First-principles data

nickel (Fm-3m), Co at a substitutional site | RPBE (remark: this method missed its lab check) | ΔEf at a hydrostatic volume change ΔV/V0 = -1.5% 0 meV | ΔEf at a hydrostatic volume change ΔV/V0 = +1.5% 1 meV | change in defect formation energy at -2% biaxial strain in the (111) plane 2 meV | change in defect formation energy at +2% biaxial strain in the (111) plane 4 meV | formation energy relative to the unstrained crystal at -1% strain under [100] uniaxial stress 0 meV | formation energy relative to the unstrained crystal at +1% strain under [100] uniaxial stress 0 meV
wurtzite GaN (P63mc), P on N's site next to interstitial H, in its lowest form at each charge | HSE (remark: not checked against measurements) | ΔE^f (q = -1, EF = Ev, hydrostatic, ΔV/V0 = -1.5%) 348 meV | ΔE^f (q = -1, EF = Ev, hydrostatic, ΔV/V0 = +1.5%) -339 meV | ΔE_form (-2% biaxial strain, (001) plane, q = -1, EF at VBM) 565 meV | ΔE_form (+2% biaxial strain, (001) plane, q = -1, EF at VBM) -692 meV | E_form(ε = -1%) − E_form(ε = 0), uniaxial σ ∥ [100], q = -1, EF = EV, lowest-energy orientation 57 meV | E_form(ε = +1%) − E_form(ε = 0), uniaxial σ ∥ [100], q = -1, EF = EV, lowest-energy orientation -134 meV
rutile tin(IV) oxide, In atom occupying a Sn lattice site, energetically preferred configuration in each charge state | HSE (remark: the supercell may bias an open shell's anisotropy; not checked against measurements) | ΔE^f (q = +1, EF = Ev, hydrostatic, ΔV/V0 = -1.5%) 130 meV | ΔE^f (q = +1, EF = Ev, hydrostatic, ΔV/V0 = +1.5%) -131 meV | ΔE_form (-2% biaxial strain, (001) plane, q = +1, EF at VBM) 189 meV | ΔE_form (+2% biaxial strain, (001) plane, q = +1, EF at VBM) -198 meV | change in defect formation energy at -1% strain under uniaxial stress along [100], charge state +1, Fermi level at the VBM 14 meV | change in defect formation energy at +1% strain under uniaxial stress along [100], charge state +1, Fermi level at the VBM -24 meV
alpha-aluminum(III) oxide (R-3c), Fe atom occupying an Al lattice site, energetically preferred configuration in each charge state | HSE (remark: the supercell may bias an open shell's anisotropy; not checked against measurements) | ΔE^f (q = -1, EF = Ev, hydrostatic, ΔV/V0 = -1.5%) 167 meV | ΔE^f (q = -1, EF = Ev, hydrostatic, ΔV/V0 = +1.5%) -164 meV | ΔE_form (-2% biaxial strain, (001) plane, q = -1, EF at VBM) 309 meV | ΔE_form (+2% biaxial strain, (001) plane, q = -1, EF at VBM) -540 meV | E_form(ε = -1%) − E_form(ε = 0), uniaxial σ ∥ [100], q = -1, EF = EV, lowest-energy orientation 45 meV | E_form(ε = +1%) − E_form(ε = 0), uniaxial σ ∥ [100], q = -1, EF = EV, lowest-energy orientation -101 meV